First-principles data

Crystal & Space group & Method & Electronic density of states at the Fermi level N(E$_{F}$) [per eV per atom] \\
\hline
CaRh$_{4}$Si$_{3}$ & No. 123 & r2SCAN & 0.34 \\
Sc5RhIr4 & P4/mmm & r2SCAN & 0.21 \\
LaZn$_{11}$ & No. 141 & r2SCAN & 0.25 \\
VNiPt & Pmmm & r2SCAN & 0.75 \\
MgCo$_{6}$P$_{4}$ & No. 187 & r2SCAN & 0.40 \\
CaMnTa$_{2}$N$_{4}$ & No. 63 & r2SCAN & 0.047 \\
V$_{4}$NiPt$_{5}$ & No. 123 & r2SCAN & 0.76 \\
YMg$_{2}$Pd$_{4}$Sn & No. 166 & r2SCAN & 0.27 \\
PrCo2Ge2 & I4/mmm & r2SCAN & 0.56 \\
La$_{8}$Sn$_{3}$Te$_{4}$S & No. 166 & r²SCAN+rVV10 & 0.34 \\
In$_{2}$Ga$_{6}$Al & No. 65 & r2SCAN & 0.39 \\
Zr$_{3}$CoAl$_{3}$Sn$_{2}$ & No. 189 & r2SCAN & 0.35 \\